Calculated properties

| Compound | Symmetry | Case | Method | Result |
|---|---|---|---|---|
| HfCoGa | P-62m | - | DFT-LDA | density of states within about 0.2 eV of the Fermi level 0.685 states/eV per atom |
| w-BN | P6_3mc | V_B^0 defect, biaxially strained by +1.5% in the (0001) plane, supercell of 48 atoms, boron-rich | DFT (PBE) | formation energy 7.55 eV |